Q: What does r2SCAN+rVV10 give for monoclinic NiMnSnSe3 in No. 11?
A: The states at the Fermi level is 0.35 per eV per atom.

Q: What does r²SCAN give for tetragonal CaRh2SiP in No. 107?
A: The states at the Fermi level is 0.54 per eV per atom.

Q: What does r²SCAN give for Ca2PdN in Cmcm?
A: The states at the Fermi level is 0.18 per eV per atom.

Task: estimate the r²SCAN result for hexagonal Ca3IrGa3Ge2 in No. 189.
Answer: states at the Fermi level 0.64 per eV per atom

Task: estimate the r²SCAN result for tetragonal Ni3Zn5 in No. 139.
Answer: states at the Fermi level 0.35 per eV per atom

Q: What does r2SCAN+rVV10 give for orthorhombic La5As4Te in No. 71?
A: The states at the Fermi level is 0.23 per eV per atom.

Task: estimate the r²SCAN result for orthorhombic ZrMoP in No. 62.
Answer: states at the Fermi level 0.74 per eV per atom

Q: What does r²SCAN give for IrSn4 in P3121?
A: The states at the Fermi level is 0.25 per eV per atom.

Task: estimate the r²SCAN result for cubic MgCu2Al in No. 225.
Answer: states at the Fermi level 0.22 per eV per atom

Q: What does r²SCAN give for Nb2IrGa in Pmmm?
A: The states at the Fermi level is 0.54 per eV per atom.

Q: What does r²SCAN give for tetragonal Sc5Ga2Al in No. 140?
A: The states at the Fermi level is 0.74 per eV per atom.

Q: What does r2SCAN+rVV10 give for orthorhombic SrBi3 in No. 71?
A: The states at the Fermi level is 0.49 per eV per atom.